DFT results

Calculations on an O atom (neighbours Ga at 1.82 Å (which has 3 O), Ga at 1.87 Å (4 O), Zn at 1.93 Å (4 O); 2.93 Å from the defect) at an O vacancy (charge +1; the missing O was bonded to 2 In and 1 Ga; nearest metals In at 2.4 Å, In at 2.5 Å, Ga at 3.1 Å, Ga at 3.1 Å and In at 3.5 Å) in amorphous InGaZnO4 of low density (5.24 g/cm³) with DFT-r2SCAN (remark: not checked against measurements; a learned potential made the glass; this form is never the stable one in HSE06) yield a Fermi contact coupling A<sub>iso</sub> of ¹⁷O of -41.1 MHz, a smallest-magnitude principal value of the ¹⁷O hyperfine tensor of -29.8 MHz, an oxygen-17 principal hyperfine parameter A of intermediate magnitude of -29.9 MHz and a ¹⁷O hyperfine coupling A<sub>zz</sub> (largest-magnitude principal value) of -63.4 MHz.